Compound & Space group & Functional & Lowest optical phonon frequency at Γ (imaginary shown as negative) [1/cm] \\
\hline
PtPd$_5$As (platinum palladium arsenide) & P4/mmm & MACE-MPA-0 (machine-learned potential) & 80.11 \\
intermetallic Ti$_2$ZnGa$_3$ & Cmmm & HISS & 134.8 \\
intermetallic Nb$_2$Pd$_3$Ag & P4mm & DFT (PBEsol) & 77.06 \\
Cs$_2$Ag$_2$ZrSe$_4$ (cesium silver zirconium selenide) & C222 & DFT (PBEsol) & 32.67 \\